| crystal | theory | work of separation [J/m²] | shortest distance across [Å] | interface dipole [eV] |
|---|---|---|---|---|
| FeP2(010)/ScAl3N4(010) [wurtzite (11-20)] stack, coincidence cell 2 | r2SCAN+rVV10 | 1.96 | 1.72 | 2.25 |